Calculated properties

Within PBEsol, Cs4CdAsP in R3m, rhombohedral is found to have a lattice parameter a of 6.181 Å and a lattice parameter c of 28.34 Å.
Within PET-OMat-S (machine-learned potential), neutral Hf_Ge in hafnium germanide Hf2Ge in I4/mcm, tetragonal (under -2% of biaxial strain in the (001) plane, 24-atom cell, Ge-rich) is found to have a formation enthalpy of 4.69 eV.
Within HSE06, D019 Ti3Ga in P63/mmc is found to have a calculated E_gap (HOMO-LUMO) of 0.000 eV.
A free-standing 2D crystal of ZnGeBr6 in R3, rhombohedral (2 layers) was studied in PBE+D3(BJ), where its calculated minimum direct energy gap equals 1.414 eV.